DFT results

The (10-10) facet of EuCu<sub>2</sub>Al<sub>3</sub> (P6/mmm) was studied in r2SCAN (remark: on the EuAl side of (10−10), next to Al, Cu and Eu), where its energy of N2's fragments side by side in r2SCAN equals -1.48 eV. Within r2SCAN, the (11-20) facet of W<sub>2</sub>Al (P-3m1) (remark: on (11−20), next to Al and W) is found to have an energy of N2's fragments side by side in r2SCAN of -3.24 eV. Within r2SCAN, the (130) facet of Ca<sub>2</sub>ZnAs<sub>2</sub> (Cmc2<sub>1</sub>) (remark: on (130), next to As, Ca and Zn) is found to have an energy of N2's fragments side by side in r2SCAN of 1.18 eV. The (001) surface of Ti2GaGe3 (Amm2) was studied in r2SCAN (remark: on the second side of (001), next to Ge and Ti), where its energy of N2's fragments side by side in r2SCAN equals -0.90 eV. Within r2SCAN, the (111) facet of Y<sub>3</sub>In<sub>5</sub> (Cmcm) (remark: on (111), next to In and Y) is found to have an energy of N2's fragments side by side in r2SCAN of -1.63 eV. The (110) surface of MnCoAl2 (P4/mmm) was studied in r2SCAN (remark: on (110), next to Al, Co and Mn), where its energy of N2's fragments side by side in r2SCAN equals -2.24 eV. Within r2SCAN, the (001) facet of Ti<sub>9</sub>In<sub>3</sub>O<sub>2</sub> (C2/m) (remark: on the Ti3In side of (001), next to In and Ti) is found to have an energy of N2's fragments side by side in r2SCAN of -4.96 eV. Within r2SCAN, the (0001) facet of Ti<sub>2</sub>Al<sub>3</sub>C<sub>4</sub> (P6<sub>3</sub>/mmc) (remark: on the Al side of (0001), next to Al, C and Ti) is found to have an energy of N2's fragments side by side in r2SCAN of 0.21 eV.